First-principles data

* NaLi3Ca2Zr2F16 (space group P-4): HSE06 total magnetic moment per atom 0.00 μ_B/atom